Simulation summary

CaGaGe (space group #12) by r2SCAN meta-GGA => states at the Fermi level per eV per atom of its element (Ca 3d) 0.20, states at the Fermi level per eV per atom of its element (Ga 4s) 0.066, states at the Fermi level per eV per atom of its element (Ga 4p) 0.16, states at the Fermi level per eV per atom of its element (Ge 4s) 0.029, states at the Fermi level per eV per atom of its element (Ge 4p) 0.16
La5Ga5Al2 (space group #12) by r2SCAN meta-GGA => volume 26 Å³/atom
Sc5Si3 (space group #193) by r2SCAN meta-GGA => mean interband ε2 from 800 to 2500 nm 22
Tl3ScSb2Se6 (space group #12) by r²SCAN+rVV10 => electron mass (at 14° from c) 0.21 m_e, electron mass (at 14° from the normal to the bc plane) 0.30 m_e, electron mass (along b) 0.32 m_e
Sr2Fe(CO3)F5 (space group P21/c) by r²SCAN+U shifted to the HSE06 gap => onset of direct absorption at 1 per μm 4.31 eV, calculated onset above band gap 0.26 eV, onset of direct absorption at 10 per μm 5.31 eV, direct absorption at 589 nm 0.00 per μm, efficiency of an ideal solar cell 0.5 μm thick by direct absorption 0.0 %
Dy2O2Te (space group #139) by r²SCAN shifted to the HSE06 gap => refractive index at 589 nm (across c) 2.80, refractive index at 589 nm (along c) 2.45
RbYSe4 (space group #125) by r²SCAN+rVV10 => distance to the next valence band 0.72 eV
Ta2VC3 (space group #12) by r2SCAN meta-GGA => log moment slope with log volume 5.39, hydrostatic bulk modulus 294 GPa
AgCuAlF6 (space group #15) by r²SCAN+U => energy above hull 43 meV/atom, density 4.41 g/cm³
HfNbPd (space group #129) by r2SCAN meta-GGA => states at the Fermi level 0.72 per eV per atom
ScTaVO6 (space group #102) by r²SCAN+U => mean spins with what they induce (V) 1 μB
Hf2Pd9Cu (space group #123) by r2SCAN meta-GGA => reflectance (450 nm) 63 %, reflectance (550 nm) 59 %, reflectance (633 nm) 53 %, reflectance (650 nm) 52 %
Eu6TeO12 (space group #148) by r2SCAN meta-GGA => nearest neighbours (Te–O) 1.95 Å, nearest neighbours (Eu–O) 2.22 Å
Li4NiCuGa2 (space group #115) by r2SCAN meta-GGA => states at the Fermi level 0.35 per eV per atom
MgSc6S8 (space group #225) by r2SCAN meta-GGA => wavelength (dip in reflectance) 560 nm, reflectance (dip in reflectance) 2 %
MnVS4 (space group C2/m) by r²SCAN+rVV10 => mean Bader charge (Mn) 1.31 e, mean Bader charge (V) 1.60 e, mean Bader charge (S) -0.73 e
LaAg3Ga (space group #8) by r2SCAN meta-GGA => elastic constant (C46) -2.1 GPa
C17H11LaO11 (space group #2) by r²SCAN+rVV10 => shear modulus 11.7 GPa, Young's modulus 29.8 GPa, Poisson ratio 0.27, density 2.23 g/cm³, hydrostatic bulk modulus 16.3 GPa, universal anisotropy index 8.6
SrTeO3 (space group #62) by r2SCAN meta-GGA => calculated band gap 3.9 eV
Ca3Ni2Ge4 (space group #12) by r2SCAN meta-GGA => mean Bader basin volume (Ca) 13.8 Å³, mean Bader basin volume (Ni) 16.7 Å³, mean Bader basin volume (Ge) 25.5 Å³
Ni2AuGa2 (space group #127) by r2SCAN meta-GGA => mean Bader basin volume (Ni) 12.1 Å³, mean Bader basin volume (Au) 18.8 Å³, mean Bader basin volume (Ga) 11.9 Å³
NbRuPtZn (space group #119), Ru-99 Mossbauer data by r2SCAN meta-GGA => isomer shift against Ru metal (Ru) -0.29 mm/s, quadrupole coupling (Ru) 0.19 mm/s, field gradient Vzz (Ru) 2.46 ×10²¹ V/m², field gradient's asymmetry (Ru) 0.00
Sr2Au2Sb (space group #71) by r²SCAN+rVV10 => mean Bader basin volume (Sr) 19.3 Å³, mean Bader basin volume (Au) 30.3 Å³, mean Bader basin volume (Sb) 36.0 Å³
CmZnPO (space group R-3m) by r²SCAN shifted to the HSE06 gap => calculated onset above band gap 0.67 eV, onset of direct absorption at 10 per μm 2.96 eV, direct absorption at 589 nm 0.093 per μm, efficiency of an ideal solar cell 0.5 μm thick by direct absorption 11.3 %
Ti2V2C3 (space group #12) by r2SCAN meta-GGA => states at the Fermi level 0.36 per eV per atom
LiBNH5 (space group #61) by r²SCAN+rVV10 shifted to the HSE06 gap => onset of direct absorption at 1 per μm 6.56 eV, calculated onset above band gap 0.90 eV, onset of direct absorption at 10 per μm 7.22 eV, direct absorption at 589 nm 0.00 per μm, efficiency of an ideal solar cell 0.5 μm thick by direct absorption 0.0 %
Fe2TcBr8 (space group C2/m) by r²SCAN+U+rVV10 => electron density of states mass 7.6 m_e, effective density of conduction states at 300 K 5.3e+20 per cm³, distance to the next conduction band of its spin 0.01 eV, hole mass 9.2 m_e, hole density of states mass 9.5 m_e, effective density of valence states at 300 K 7.4e+20 per cm³
ordered Rb0.5Na0.5BH4 (space group #156) by r2SCAN meta-GGA => electron mass (in the ab plane) 0.69 m_e, electron mass (along c) 1.1 m_e
Sc3Pd2Ga (space group #123) by r2SCAN meta-GGA => mean Bader basin volume (Sc) 11.3 Å³, mean Bader basin volume (Pd) 25.2 Å³, mean Bader basin volume (Ga) 24.9 Å³
C9H3BrOS2 (space group #2) by r²SCAN+rVV10 => formation energy 0.1 eV/atom
SrCa2Al9 (space group #166) by r2SCAN meta-GGA => states at the Fermi level 0.43 per eV per atom
La3SnN2 (space group #59) by r²SCAN+rVV10 => resistivity times mean free path along worst axis 91.9 ×10⁻¹⁶ Ω m²